rev-vdW-DF2 predicts that acac adsorbed on Al/Cu-terminated θ-CuAl2(101) (acac: acetylacetonate) has a minimum adsorbate–surface O–Al distance of 1.85 Å, a longest intra-adsorbate C-C bond length of 1.49 Å and a longest intra-adsorbate C-O bond length of 1.31 Å.
r²SCAN+rVV10 predicts that acetylacetone (enol) adsorbed on hydroxylated α-Al2O3(0001), with 5.1 terminal OH and 5.1 bridging OH per nm² (adsorbed without dissociation, 0.73/nm²) (remark: a bond of the surface opens) has a shortest O-Al bond length between adsorbate and surface of 1.85 Å, a shortest hydrogen-to-acceptor distance, O-H···O, with the H from the adsorbate of 1.44 Å, a largest Δd(C-C) on adsorption of -0.016 Å, a largest change in O-H bond length on adsorption of 0.013 Å and a largest change in C-O bond length on adsorption of 0.011 Å.
rev-vdW-DF2 predicts that Ru(acac)2(CO)2 adsorbed on Al-terminated RuAl(100) precovered with 11.2 H per nm² (1.61 nm² cell, acac: acetylacetonate) has a minimum adsorbate–surface O–Al distance of 1.78 Å, a minimum adsorbate–surface C–Al distance of 2.08 Å, a longest intra-adsorbate Ru-C bond length of 2.36 Å, a longest intra-adsorbate C-C bond length of 1.52 Å, a longest intra-adsorbate Ru-O bond length of 2.31 Å and a longest intra-adsorbate C-O bond length of 1.46 Å.